| compound | space group | case | observed | functional | static dielectric constant ε0 |
|---|---|---|---|---|---|
| TaSr2RbO5 | Immm | - | - | DFT-PBEsol | 20.5 |
| BiYO3 | R-3 | under 2 GPa pressure | - | DFT-r2SCAN | 26.3 |
| GaAgGeSeS3 | P1 | - | - | DFT-PBEsol | 10.0 |
| ZnBe3S3Se | R3m | - | - | DFT-PBEsol | 8.2 |
| cotunnite hafnium dioxide | Pnma | -2% axial strain in the [010] direction | unstrained HfO2 (phase not stated): static permittivity = 21 (approximate value) | DFT-r2SCAN | 25.6 |
| Mg2SrPAs | Cm | - | - | DFT-PBEsol | 14.6 |
| GaInSTe2 | Cc | (001) plane strained biaxially by -0.5% | - | DFT-r2SCAN | 11.5 |
| Hf2SrBaO6 | R3 | - | - | DFT-r2SCAN | 13.1 |